Simulation summary

We ran HSE06 hybrid DFT on monoclinic K2Li2Cd2Se3S (space group #5) (in the unit cell of Rb2Li2Cd2Se3S) and found that its calculated min. direct gap is 2.442 eV.